* ordered Cd$_{0.5}$Hg$_{0.5}$S$_{0.75}$Se$_{0.25}$ (space group Pmm2): TASK calculated direct gap E$_g$,dir 1.131 eV
* Sr$_3$SnSe$_4$ (space group Cmmm): DFT-HSE06 calculated direct gap E$_g$,dir 2.483 eV